Formula, Space group, System, Method, Result
Zn2SnSiN4, Pmn21, -, HSE06, formation energy -0.4 eV per atom
ordered MgGa1.5Al0.5O4, R3m, "neutral Mg antisite on the Ga site, 28-atom host supercell", r2SCAN, net spin moment of the cell 1 μB; largest spin moment on one atom 0.311 μB
(110) C1 La6 N2 surface, P-1, 6.2 Å thick film, PBEsol, computed band gap 0.0 eV
I4 Mg1 V1, R-3m, "Sc-on-Mg substitution, 1-in-4 replacement", rVV10, substitution energy 0.1 eV